Simulation summary

* ordered Ga0.5In0.5N in P-4m2, No. 115, pressure: 1.5 GPa: MACE-MPA-0 (machine-learned potential) lowest optical phonon at the zone centre (negative if imaginary) 130.7 cm⁻¹